Computed values

| formula | symmetry | system | theory | formation energy [eV/atom] | experiment |
|---|---|---|---|---|---|
| Ge1 In1 O6 Sb1 | No. 149 | - | r2SCAN+rVV10 | -1.81 | - |
| Ca3 Pb1 | No. 221 | - | DFT-PBE | -0.38 | - |
| As2 Ba2 Hg1 Ru2 | No. 11 | - | r2SCAN+rVV10 | -0.73 | - |
| DyNi2Sb2 | P4/nmm | - | DFT-r2SCAN | -0.59 | - |
| magnesium hydroxide bromide (Mg(OH)Br) | No. 62 | - | r2SCAN+rVV10 | -1.87 | - |
| rock-salt HfN | Fm-3m | no spin | DFT-r2SCAN | -1.88 | HfN (B1, Fm-3m): formation enthalpy = -88.2 kcal/mol (298 K) |
| BaTiO3 | Amm2 | - | r2SCAN+rVV10 | -3.49 | BaTiO3 (P4mm): formation enthalpy = -394.8 kcal/mol, or -3.424 eV/atom |
| La2NiSb | Pnma | - | r2SCAN+rVV10 | -0.91 | - |